DFT results

Q: What does GAM give for CsNaS [P42/mmc]?
A: The lowest zone-center optical phonon frequency (negative if imaginary) is -107.0 cm^-1.

Q: What does PET-OMAD-S (machine-learned potential) give for rhombohedral Ag2CuSr3As3 [R32]?
A: The lowest zone-center optical phonon frequency (negative if imaginary) is 60.28 cm^-1.

Q: What does PET-MAD-S 1.6 (machine-learned potential) give for trigonal BaSi2 [P-3m1] (+5.4% shear strain between [0001] and [1-100])?
A: The lowest zone-center optical phonon frequency (negative if imaginary) is 110.9 cm^-1.

Q: What does SevenNet-0+D3(BJ) (machine-learned potential) give for MgSnSeO6 [P312]?
A: The lowest zone-center optical phonon frequency (negative if imaginary) is 103.3 cm^-1.